Calculated properties

Fm-3m Rh(100) on Pnma CsPbBr3(010); r2SCAN+rVV10; minimum distance across the interface d_min 2.56 Å; interfacial dipole 0.130 eV
ScNiSn (Pnma); r2SCAN; incompressibility 109 GPa
P3̄m1 Hf₂N₂S (011̄1) covered by Ibam Ba₂ZnSb₂ (010), coincidence cell 2; r2SCAN+rVV10; separation work 0.574 J/m2; minimum distance across the interface d_min 2.90 Å; interfacial dipole -1.04 eV
F4̄3m gallium arsenide (110) covered by Pbam red lead (100); r2SCAN+rVV10; separation work 1.10 J/m2; minimum distance across the interface d_min 1.74 Å; interfacial dipole 0.639 eV